First-principles data

We ran r2SCAN on the (10-1) surface of TaV5C3 in C2/m and found that its work function is 3.52 eV.

When a Ti₅Sb(112̄) slab in No. 12 is calculated with r2SCAN, the work function is 4.06 eV.

When a SrIr₄B₄(100) slab in No. 86 is calculated with PBEsol, the work function is 3.26 eV.

We ran r2SCAN on the (010) surface of NbMoO4 in Cmmm and found that its work function is 4.48 eV.

When an YWC₂(001) slab in No. 62 is calculated with r2SCAN, the work function is 4.40 eV.

We ran PBEsol on a Nb₄CoSi(112) slab in No. 124 (spin polarization neglected) and found that its work function is 4.22 eV.

We ran r2SCAN on a UZr₃Tc₄(111) slab in No. 47 and found that its work function is 3.68 eV.

We ran r2SCAN on an A15 Ti₃Hg(111) slab in No. 223 and found that its work function is 3.69 eV.

When the (0001) surface of LuFe6Sn6 in P6/mmm is calculated with r2SCAN, the work function is 4.75 eV.

We ran r2SCAN on the (01-12) surface of W7Mo in R-3m and found that its work function is 4.84 eV.

When the (112) surface of HfCuSi2 in P4/nmm is calculated with r2SCAN, the work function is 4.47 eV.

We ran r2SCAN on the (22-1) surface of Ti5O2 in C2/c and found that its work function is 3.88 eV.

We ran r2SCAN on a Ni₂GeP(212) slab in No. 57 (spin polarization neglected) and found that its work function is 5.01 eV.

When a La₂InGe₂(301) slab in No. 127 is calculated with r2SCAN, the work function is 3.32 eV.

When the (001) surface of ThB2C2 in P4/mbm is calculated with r2SCAN, the work function is 3.01 eV.

When a Fe₃Ir₈(101̄) slab in No. 12 is calculated with r2SCAN, the work function is 4.57 eV.

We ran r2SCAN on a CoNiSi(101) slab in No. 62 and found that its work function is 4.77 eV.

When a MnFe₄Ga(111̄) slab in No. 2 is calculated with r2SCAN, the work function is 4.15 eV.

When a MnAl₄(121) slab in No. 87 is calculated with r2SCAN, the work function is 4.15 eV.

We ran r2SCAN on a Fe3C-type Pt₃Si(011) slab and found that its work function is 5.37 eV.

We ran r2SCAN on a Cu₂Au₅(312̄) slab in No. 15 and found that its work function is 5.06 eV.

We ran r2SCAN on a Fe₃Cd₂(0001) slab in No. 166 and found that its work function is 3.67 eV.

When a NaCl-type ZrAs(100) slab is calculated with r2SCAN, the work function is 3.75 eV.

When a MnFe₂B₄(112) slab in No. 71 is calculated with PBEsol, the work function is 5.22 eV.